DFT results

Formula; Space group; System; Method; Remark; Surface energy γ [J m-2]
monoclinic lanthanum copper sulfide LaCuS₂(102) slab; P2₁/c; -; DFT (r2SCAN); -; 0.48
CaZn5; P6/mmm; (11-20) surface; DFT (r2SCAN); -; 1.10
rhombohedral indium zirconium nitride In₂Zr₅N₃(011̄2) slab; R3̄m; -; DFT (r2SCAN); -; 1.49
monoclinic GeMo₂O₈(010) slab; P2/c; -; DFT (r2SCAN); -; 0.12
monoclinic BeSnAsP(221) slab; Cc; -; DFT (r2SCAN); -; 0.94
TaMn3; P3m1; (0001) surface; DFT (r2SCAN); -; 2.32
tetragonal Cu₃SbTe₄(111) slab; I4̄2m; -; DFT (r2SCAN); -; 0.30
Pb2YSbO6; C2/c; (31-1) surface; DFT (r2SCAN); perhaps lowered by a distortion; 1.01
orthorhombic zirconium copper silicide Zr₂CuSi₄(010) slab; Cmcm; -; DFT (r2SCAN); -; 1.80
Y2Si2O7; P21/m; (101) surface; DFT (r2SCAN); -; 1.10
hexagonal ordered Hf₀.₇₅Zr₀.₂₅N(101̄2) slab; P6₃/mmc; -; DFT (r2SCAN); -; 2.09
orthorhombic Zr₂Ni₂Cu intermetallic; Immm; (121)-oriented surface, nonmagnetic calculation; DFT (r2SCAN); -; 2.07
monoclinic In₂Ge₂O₇(110) slab; C2/m; -; DFT (r2SCAN); -; 1.06
orthorhombic MgSiN₂(120) slab; Pna2₁; -; DFT (r2SCAN); -; 2.30
trigonal Sc₃Ru₂Au intermetallic; P3̄m1; (101̄2)-oriented surface; DFT (r2SCAN); -; 1.84
Cd2Si2AsP3; C2; (11-1) surface; DFT (r2SCAN); -; 0.76